DFT results

Task: estimate the r2SCAN+D3(BJ) result for Cu2STe (P4mm).
Answer: lattice parameter a 3.704 Å and lattice parameter c 5.564 Å

Q: What does DFT-PBEsol give for Fe₃Co₂Ni₇ intermetallic (Pmmm, no. 47)?
A: The lattice parameter a is 3.455 Å, the b-axis length is 3.496 Å and the lattice parameter c is 10.49 Å.

Q: What does DFT-r2SCAN give for barium rhodium palladium antimonide (BaRhPdSb₂) (P4/nmm, no. 129)?
A: The lattice parameter a is 4.752 Å, the lattice parameter c is 10.53 Å, the D_calc is 8.243 g/cm^3, the average nearest-neighbor distance ⟨d_NN⟩ is 2.859 Å and the shortest interatomic distance is 2.669 Å.

Q: What does DFT-PBEsol give for a (001) film of ScHfNi intermetallic (approximately 8 Å thick, indexed in the unit cell of the ordered structure)?
A: The lattice parameter a is 4.444 Å, the b-axis length is 6.377 Å, the average nearest-neighbor distance ⟨d_NN⟩ is 2.487 Å and the distance between the outermost atomic planes is 6.466 Å.